Computed values

Crystal; Space group; Case; Theory; ΔEQ(Au) [mm/s]; Vzz at the Au nucleus [×10²¹ V/m²]; EFG asymmetry (Au)
IrAuZn2 intermetallic; Cmmm, #65; 197Au Mössbauer spectroscopy; DFT-r2SCAN; -2.70; -25.2; 0.26